Q: What does LAK on r²SCAN geometries give for a Zn atom (bonded to 5 O; 3.48 Å from the defect) at interstitial H (charge +1; as a hydroxyl; nearest metals Ga at 2.5 Å, Zn at 2.6 Å, In at 3.0 Å, Zn at 3.0 Å and Zn at 3.1 Å) in amorphous In-Ga-Zn-O (In:Ga:Zn = 1:3:6) (remark: such values missed their lab check; a learned potential made the glass)?
A: The nuclear quadrupole coupling constant C_Q of ⁶⁷Zn is 19.1 MHz.

Task: estimate the r2SCAN result for a Zn atom (bonded to 4 O; to 5 O without the defect; 2.14 Å from the defect) at an O vacancy (charge 0; the missing O was bonded to 1 Ga and 2 Zn; nearest metals Ga at 1.5 Å, Zn at 1.8 Å, Zn at 2.1 Å, Ga at 2.8 Å and Ga at 3.3 Å) in a-GaZnO (Ga:Zn = 1:1) (remark: such values missed their lab check; a learned potential made the glass).
Answer: nuclear quadrupole coupling constant C_Q of ⁶⁷Zn 11.7 MHz and quadrupole asymmetry parameter η 0.39

Task: estimate the r2SCAN result for a Zn atom (bonded to 4 O; 3.15 Å from the defect) at an O vacancy (charge +2; the missing O was bonded to 1 Ga and 2 Zn; nearest metals Zn at 2.3 Å, Zn at 2.6 Å, Ga at 2.9 Å, Zn at 3.1 Å and Zn at 3.1 Å) in amorphous Ga-Zn oxide (Ga:Zn = 1:2) (remark: such values missed their lab check; a learned potential made the glass).
Answer: nuclear quadrupole coupling constant C_Q of ⁶⁷Zn 22.3 MHz and quadrupole asymmetry parameter η 0.88

Task: estimate the r2SCAN result for a Zn atom (bonded to 4 O; 3.66 Å from the defect) at an O vacancy holding one H (charge -1; as H on metal; the missing O was bonded to 2 In and 2 Zn; nearest metals In at 2.2 Å, In at 2.3 Å, Zn at 2.4 Å, Ga at 2.9 Å and Zn at 3.0 Å) in amorphous In-Ga-Zn-O (In:Ga:Zn = 2:1:3) (remark: such values missed their lab check; a learned potential made the glass; it may ionize in a larger cell; metals trap two of the electrons, and in HSE06 such forms are almost never as stable as charge +1).
Answer: nuclear quadrupole coupling constant C_Q of ⁶⁷Zn -26.1 MHz and quadrupole asymmetry parameter η 0.70

Q: What does r2SCAN give for a Zn atom (bonded to 4 O at 1.95 to 2.05 Å) in a-InZnO (In:Zn = 1:5) (sample 6, generated by quenching, no defect introduced) (remark: such values missed their lab check; a learned potential made the glass)?
A: The nuclear quadrupole coupling constant C_Q of ⁶⁷Zn is 15.5 MHz and the quadrupole asymmetry parameter η is 0.74.

Task: estimate the HSE06 on r²SCAN geometries result for a Zn atom (bonded to 5 O; to 4 O without the defect; 3.73 Å from the defect) at an O vacancy holding two H (charge 0; as two H on metals; the missing O was bonded to 1 Ga and 3 Zn; nearest metals Ga at 1.6 Å, Zn at 2.1 Å, Zn at 2.2 Å, Zn at 3.0 Å and Zn at 3.5 Å) in a-GaZnO (Ga:Zn = 1:5) (remark: such values missed their lab check; a learned potential made the glass; includes a lasting rearrangement of the glass).
Answer: nuclear quadrupole coupling constant C_Q of ⁶⁷Zn 15.5 MHz

Q: What does HSE06 on r²SCAN geometries give for a Zn atom (bonded to 4 O; 1.84 Å from the defect) at an O vacancy (charge +2; the missing O was bonded to 1 In and 3 Zn; nearest metals Zn at 1.8 Å, In at 2.5 Å, Zn at 2.5 Å, Zn at 2.6 Å and In at 3.3 Å) in a-InZnO (In:Zn = 1:2) (remark: such values missed their lab check; a learned potential made the glass; includes a lasting rearrangement of the glass)?
A: The nuclear quadrupole coupling constant C_Q of ⁶⁷Zn is 23.3 MHz.

Task: estimate the r2SCAN result for a Zn atom (neighbours O at 1.96, 1.97 and 2.04 Å; H at 1.59 Å; nearest metal Zn at 3.02 Å; 1.59 Å from the defect) at interstitial H (charge -1; as H on metal; nearest metals Zn at 1.6 Å, Ga at 2.2 Å, Ga at 2.6 Å, Ga at 3.0 Å and Zn at 3.1 Å) in amorphous In-Ga-Zn-O (In:Ga:Zn = 1:1:4) (remark: such values missed their lab check; a learned potential made the glass; usually not the lowest form at this charge; includes a lasting rearrangement of the glass).
Answer: nuclear quadrupole coupling constant C_Q of ⁶⁷Zn -20.0 MHz and quadrupole asymmetry parameter η 0.28

Task: estimate the HSE06 on r²SCAN geometries result for a Zn atom (bonded to 4 O at 1.91 to 2.10 Å) in a-InZnO (In:Zn = 1:3) (sample 7, generated by quenching, no defect introduced) (remark: such values missed their lab check; a learned potential made the glass).
Answer: nuclear quadrupole coupling constant C_Q of ⁶⁷Zn -23.8 MHz

Task: estimate the r2SCAN result for a Zn atom (bonded to 4 O at 1.91 to 2.09 Å) (the higher in coupling of 2 such) in a-GaZnO (Ga:Zn = 2:1) (sample 3, generated by quenching, no defect introduced) (remark: such values missed their lab check; a learned potential made the glass).
Answer: nuclear quadrupole coupling constant C_Q of ⁶⁷Zn 24.9 MHz and quadrupole asymmetry parameter η 0.58

Task: estimate the LAK on r²SCAN geometries result for a Zn atom (bonded to 4 O; 4.00 Å from the defect) at an O vacancy holding two H (charge 0; as two H on metals; the missing O was bonded to 1 Ga and 2 Zn; nearest metals Ga at 1.9 Å, Zn at 1.9 Å, Zn at 2.1 Å, Zn at 3.1 Å and Ga at 3.3 Å) in amorphous In-Ga-Zn oxide (In:Ga:Zn = 1:1:2) (remark: such values missed their lab check; a learned potential made the glass).
Answer: nuclear quadrupole coupling constant C_Q of ⁶⁷Zn 38.4 MHz